PdSb2(100)/GaAs(100) interface | r2SCAN+rVV10 with HSE06 band edges (remark: this method failed a lab check: a barrier's change between two metals on one substrate) | Schottky barrier Φn 0.87 eV | Schottky barrier Φp 0.43 eV
BeSe(100)/MgGeP2(001) junction | r2SCAN+rVV10 with HSE06 band edges | valence band offset ΔEv (positive if lower in the substrate) -0.80 eV | conduction band offset ΔEc (positive if lower in the substrate) 0.45 eV
B replacing Si at the interface between Si(111) and SiO2, abrupt interface structure, 1.95×10¹⁴ atoms/cm² | r²SCAN (remark: an idealized interface; this method failed its lab check) | E_seg (from bulk Si) -0.43 eV
junction between CdSTe (6.25% Te) and Cd0.6875Mg0.3125S0.625Se0.375, pseudomorphic on InP(001) | HSE06 with spin–orbit coupling | conduction band offset ΔEc (positive if lower in the first layer) 0.298 eV | valence band offset ΔEv (positive if lower in the second layer) 0.219 eV | theoretical Eg(first layer) 1.790 eV | theoretical Eg(second layer) 2.306 eV
MoRh3–6H-SiC(0001) interface | r2SCAN with HSE06 band edges (remark: this method failed its lab check) | Schottky barrier Φn 1.70 eV | Schottky barrier Φp 1.21 eV
Mg on BP(001) | r2SCAN with HSE06 band edges (remark: this method failed a lab check: a barrier's change between two contacts on one III–V crystal; this method failed a lab check: a barrier's change between two nitrides or other such compounds on Si or Ge) | Schottky barrier Φn 0.65 eV | Schottky barrier Φp 1.30 eV
Pd5B2–GaN(0001) interface | r2SCAN with HSE06 band edges (remark: this method failed its lab check) | Schottky barrier Φn 1.22 eV | Schottky barrier Φp 1.93 eV
Au3Cu–AlAs(001) interface | r²SCAN | interfacial energy 0.49 J/m²
Mg(0001)/ScAs(100) stack | r2SCAN+rVV10 | work of separation W_sep 1.11 J/m² | d_min (film–substrate) 2.76 Å | Φ(film) − Φ(substrate) -0.49 eV
largely disordered AlHf on top of a-Al2O3, with 2 interfacial O atoms per nm² | r²SCAN (remark: a learned potential made the glass) | metal work function after separation from the dielectric 3.780 eV | unrelaxed W_sep 2.743 J/m²
Ti3Se4(11-20)/TiS2(0001) stack | r2SCAN+rVV10 | d_min (film–substrate) 2.46 Å | interfacial dipole -1.43 eV
TaC(100)/BP(100) stack | r2SCAN+rVV10 | d_min (film–substrate) 1.58 Å | interfacial dipole -1.05 eV
NbP(101)/Sr2PdO3(101) stack | r2SCAN+rVV10 (remark: this method failed a lab check: work of separation) | work of separation W_sep 0.91 J/m²
GeS(001)/CuBSe2(101) stack | r2SCAN+rVV10 | work of separation W_sep 0.51 J/m² | d_min (film–substrate) 2.23 Å | interfacial dipole -0.01 eV
Os(0001)/monolayer MoSe2 contact | r2SCAN+rVV10 with HSE06 band edges (remark: this method failed a lab check: a barrier's change between two contacts, against spectra) | Schottky barrier Φn 0.84 eV | Schottky barrier Φp 0.965 eV
P in place of Ge or Si at the interface of C49-TiSi2(010) on Si0.5Ge0.5(001), 1.62×10¹⁴ per cm² | HSE (remark: an idealized interface; the same calculation in r2SCAN failed its lab check) | n-type Schottky barrier ΦBn 0.62 eV | SBH for holes 0.31 eV